Simulation summary

MoMnSb2 (P3m1, #156) by r2SCAN+rVV10 -> ρ 7.29 g/cm^3, energy relative to competing phases 62 meV per atom, crystal binding energy relative to isolated atoms 3.83 eV atom⁻¹, D(E_F) 0.42 per eV per atom